hexagonal Sr2Cu3Al6 [P-62m]
functional: r²SCAN
remark: doubtful
average DOS within approximately ±0.4 eV of the Fermi level: 0.384 states/eV per atom

monoclinic NiCuAl2 [Cm]
functional: GGA-PBEsol
average DOS within approximately ±0.4 eV of the Fermi level: 0.534 states/eV per atom

monoclinic Sc6BSe5 [C2/m], substitutional sulfur on the selenium site (S_Se) (site 3 of 3), 1 in every 15 substituted
functional: GGA-PBEsol
average DOS within approximately ±0.4 eV of the Fermi level: 0.416 states/eV per atom

monoclinic Y3Mn2Ni7 [C2/m], substitutional cobalt on the manganese site (Co_Mn), 1 in every 6 substituted
functional: GGA-PBEsol
average DOS within approximately ±0.4 eV of the Fermi level: 0.903 states/eV per atom
spin polarization P close to the Fermi level: -17.70 %
total spin magnetic moment of the cell: 20.07 Bohr magnetons
maximum local spin moment: 3.008 Bohr magnetons

orthorhombic SrCuO2, substitutional molybdenum on the copper site (Mo_Cu), 1 in every 8 substituted
functional: BEEF-vdW
average DOS within approximately ±0.4 eV of the Fermi level: 0.223 states/eV per atom
maximum local spin moment: 0.000 Bohr magnetons

trigonal ordered Sr0.5Ca0.5Si2 [P-3m1], substitutional cadmium on the calcium site (Cd_Ca), 1 in every 4 substituted
functional: r2SCAN-L
average DOS within approximately ±0.4 eV of the Fermi level: 0.203 states/eV per atom

tetragonal Mg4RhCu3 [P4/mmm]
functional: TM
average DOS within approximately ±0.4 eV of the Fermi level: 0.403 states/eV per atom

monoclinic CaY2ZrP4 [P2/m], neutral yttrium vacancy (V_Y) (site 2 of 2), cell size N_atoms = 32
functional: MS-PBEl
average DOS within approximately ±0.4 eV of the Fermi level: 0.361 states/eV per atom

AuCu6Sn5 [Pm], neutral Cu vacancy (next to 2 Cu and 6 Sn), 24-atom cell
functional: GGA-PBEsol
average DOS within approximately ±0.4 eV of the Fermi level: 0.376 states/eV per atom

hexagonal LaCu4Ga6 [P-6m2], neutral gallium vacancy (V_Ga) (12-fold site), cell size N_atoms = 33
functional: HSE
average DOS within approximately ±0.4 eV of the Fermi level: 0.245 states/eV per atom

cubic MgRh2In [Fm-3m], substitutional silver on the magnesium site (Ag_Mg), doped with 25% silver
functional: r2SCAN+rVV10
average DOS within approximately ±0.4 eV of the Fermi level: 0.482 states/eV per atom

monoclinic SrMg2Ag9 [C2/m], substitutional indium on the silver site (In_Ag) (site 1 of 3), 1 in every 27 substituted
functional: r²SCAN
average DOS within approximately ±0.4 eV of the Fermi level: 0.343 states/eV per atom